Compound & System & Theory & Remark & G(products) − G(reactants) at 25 °C with each gas at 1 bar [eV] & G(products) − G(reactants) at 400 °C with each gas at 1 bar [eV] & G(products) − G(reactants) at 900 °C with each gas at 1 bar [eV] \\
\hline
amorphous GeSe network & reaction Ge-Ge + HCl → Ge-Cl + H-Ge of one molecule with one Ge-Ge bond, at one representative 2.47 Å bond, attacked Ge coordinated to 2 Se and 2 Ge, leaving Ge coordinated to 2 Se and 2 Ge at 91°, 102° and 151° to that bond & r²SCAN+rVV10 & this method missed its lab check on reaction energies; a learned potential made the glass & 1.79 & 2.33 & 3.02 \\
amorphous Zn₂SiO₄ network & reaction Si-O + CH3OH → Si-OCH3 + H-O of one molecule with one Si-O bond, one reaction site chosen for a low transition state: 1.58 Å bond, attacked Si 4-fold coordinated by O, leaving O linked to 1 Si and 1 Zn at 136° from the bond & r²SCAN+rVV10 & this method missed its lab check on reaction energies; a learned potential made the glass; other bonds change too; the search is unsure in glasses with a metal; the attacked bond doesn't fully break; counted from a lower form of the glass & 0.51 & 1.24 & 2.15 \\
amorphous Nb₂O₅ network & reaction Nb-O + HF → Nb-F + H-O of one molecule with one Nb-O bond, bond selected as typical, Nb–O distance 1.9 Å, first shell of 6 O for the attacked Nb and 3 Nb for the leaving O, Nb–O–Nb angles involving the bond 106°, 131° & r²SCAN+rVV10 & this method missed its lab check on reaction energies; a learned potential made the glass; the search is unsure in glasses with a metal; the attacked bond doesn't fully break & 0.45 & 1.03 & 1.78 \\
amorphous Al2SiO5 & reaction Al-O + HBr → Al-Br + H-O of one molecule with one Al-O bond, at one 2.09 Å bond picked for a low transition state, with the attacked Al bonded to 5 O, and the leaving O to 1 Si and 2 Al at angles of 92° and 132° to the bond & r²SCAN+rVV10 & this method missed its lab check on reaction energies; a learned potential made the glass; the search is unsure in glasses with a metal & 0.30 & 0.90 & 1.68 \\
amorphous In₂O₃ network & reaction In-O + H2S → In-SH + H-O of one molecule with one In-O bond, one representative bond of length 2.1 Å between the attacked In (bound to 5 O) and the departing O (bound to 4 In, at 99°, 106° and 126° to the bond) & r²SCAN+rVV10 & this method missed its lab check on reaction energies; a learned potential made the glass; other bonds change too; the search is unsure in glasses with a metal; includes a lasting rearrangement of the glass & 3.38 & 4.06 & 4.93 \\
borosilicate glass with four B to 15 Si (modelled as Si30B8O72) & reaction Si-O + H2 → Si-H + H-O of one molecule with one Si-O bond, at one 1.62 Å bond picked as typical, with the attacked Si bonded to 4 O, and the leaving O to 2 Si at an angle of 136° to the bond & r²SCAN+rVV10 & this method missed its lab check on reaction energies; the glass is a bond-switching model & 1.85 & 2.32 & 2.95 \\
borophosphosilicate glass with three B and two P to 14 Si (modelled as Si28B6P4O75) & reaction Si-O + HBr → Si-Br + H-O of one molecule with one Si-O bond, at one 1.6 Å bond picked for a low product, with the attacked Si bonded to 4 O, and the leaving O to 1 B and 1 Si at an angle of 140° to the bond & r²SCAN+rVV10 & this method missed its lab check on reaction energies; the glass is a bond-switching model & 0.43 & 1.02 & 1.79 \\
amorphous GeS₂ network & reaction Ge-S + H2S → Ge-SH + H-S of one molecule with one Ge-S bond, single 2.14 Å bond picked for low TS energy, attacked Ge 3-fold coordinated by S, leaving S 2-fold coordinated by Ge, bond angle at that S 100° & r²SCAN+rVV10 & this method missed its lab check on reaction energies; a learned potential made the glass; the attacked bond doesn't fully break & -0.38 & 0.23 & 0.99 \\
amorphous Al₃O₃N network & reaction Al-O + H2 → Al-H + H-O of one molecule with one Al-O bond, attack at Al bearing 2 O and 2 N, one 1.76 Å bond chosen as representative, leaving O attached to 3 Al with its other bonds 93° and 137° from it & r²SCAN+rVV10 & this method missed its lab check on reaction energies; a learned potential made the glass; other bonds change too; the search is unsure in glasses with a metal; the attacked bond doesn't fully break & 2.69 & 3.19 & 3.86 \\